added oxygen atom in amorphous Ta75Si25, in one cell, at the most stable site, with nearby atoms Ta 2.07, Ta 2.11, Ta 2.12, Ta 2.14, Ta 2.15 Å away
functional: r2SCAN meta-GGA
remark: a learned potential made the glass
net Bader charge of the oxygen atom: -1.36 e
approximate partial atomic volume of oxygen: 5.1 Å^3
largest shift in a host atom's position (one tantalum atom): 0.40 angstrom

alpha-quartz SiO2 in P3_221, S incorporated on the O sublattice (SO), net spin 0 μB at charge +2 and 1 μB at charge +1
functional: HSE06 hybrid DFT
remark: it has rearranged away from the named sites; the same atoms are lower as another defect; such values missed their lab check
relaxation energy in charge state +1, from the equilibrium geometry of charge state +2: 3.65 eV

(Zn, Si) co-doped layered hexagonal AlN with 8.33% Zn and 8.33% Si on the cation sites, layers held flat, clamped to the wurtzite phase's (0001) plane at +1% biaxial strain, one quasi-random Al40Zn4Si4N48 cell
functional: HSE06 on r2SCAN+rVV10 geometries
remark: this method missed its lab check
theoretical VBM–CBM gap (counting any defect levels): 4.46 eV

fragmentation of gaseous GeF2(NH2)2⁺ to GeF(NH2)2⁺ and a neutral F atom
functional: ωB97M-V//ωB97X-D3(BJ)
remark: not checked against measurements
dissociation energy at 0 K: 2.70 eV

VRh3 in Pm-3m
functional: DFT (PBEsol)
remark: not checked against measurements
squared free-carrier (Drude) plasma energy: 31.3 eV²

gas-phase dissociation AsH2(vinyl)⁺ → AsH2 + C2H3⁺
functional: ωB97M-V//ωB97X-D3(BJ)
remark: not checked against measurements
dissociation energy at 0 K: 2.67 eV

O₂Si≡Si• centre near the SiO2/Si(110) interface, 1.4 Å into the amorphous SiO2 from interface 1, total charge 0, reaction: Si• + H2O → Si-OH + H
functional: r2SCAN+rVV10
remark: one path at one site in one model; the released atom ends up bonded, not free; an end point may not be fully relaxed; more than one step, with one saddle converged; not checked against measurements
ETS − E(DB⁰) − E(H2O, gas): -0.05 eV

monoclinic (P21/c) ZrO2 with La on 6.25% and Ti on 3.12% of cation sites and compensating vacancies on 1.56% of O sites, stress-free, one quasi-random Zr29La2TiO63 cell
functional: r2SCAN meta-GGA
remark: not checked against measurements
energy difference from the polar Pca2_1 phase, E − E(Pca2_1): -30.0 meV per formula unit

2L-ZrSe2 (antiparallel, AbC AcB → AbC BaC sliding), sites lettered from the bottom, anions in capitals
functional: optB86b-vdW
remark: the same calculation in r2SCAN+rVV10 missed its lab check; sensitive to the choice of valence shells
domain wall width w_shear (FK model): 4.36 nm

amorphous HfO2 with 6.7 OH per nm², reaction O-H* + Hf(MeCp)2Me2 → O-Hf(MeCp)Me2* + MeCpH (Hf(MeCp)2Me2 = dimethylbis(methylcyclopentadienyl)hafnium) at a full inhibitor layer of aniline (bound by aniline + OH* → C6H6N* + H2O; 4.2 per nm²), 1.19 nm² cell, gas at 10 Pa
functional: transition-state theory on HSE06-D3(BJ)//r2SCAN+rVV10
remark: not checked against measurements; crowded by its periodic images; from a constrained structure, not a true saddle; one patch of a glass that a learned potential made; with estimated vibrations
common logarithm of the forward reaction rate coefficient (per second, from the adsorbed state) at 250 °C: -52.7

bare W(110) slab, reaction [C5H14NSi]* + Ta(NtBu)(NMe2)3 → NMe2* + [C5H14NSi]Ta(NtBu)(NMe2)2* (Ta(NtBu)(NMe2)3 = (tert-butylimido)tris(dimethylamido)tantalum) at a full inhibitor layer of (dimethylamino)trimethylsilane (bound by SiMe3(NMe2) → SiC5H14N* + ½ H2; 2.0 per nm²), 1.48 nm² cell
functional: r2SCAN+rVV10
remark: not checked against measurements; from a constrained structure, not a true saddle
apparent activation energy relative to the separated reactants: 1.96 eV
activation barrier from the adsorbed state: 2.69 eV

single Nb atom on suspended graphene with a one-ring pore (six C atoms removed) and N substituted at its 6 rim sites
functional: HSE06+rVV10 on r2SCAN+rVV10 geometries
remark: the same calculation in r2SCAN+rVV10 missed its lab check
binding energy at the global-minimum site with respect to the free atom, positive if bound: 6.48 eV
energy of the most strongly bound site measured from the adatom state on the pristine sheet: -5.28 eV